Formula & Theory & Energy from the start [eV] \\
\hline
Si: the Si(001) surface with 1 B, 2 P and 1 H added, structure 163b91 & PBEsol & -0.30 \\